First-principles data

compound & space group & functional & remark & Pd2Ge–Pd2Si mixing energy (P-62m endmembers as reference) [meV per atom] \\
\hline
GePd6Si2 & P-6 & r²SCAN & doubtful: it includes the strain energy of another functional's geometry & -15.53 \\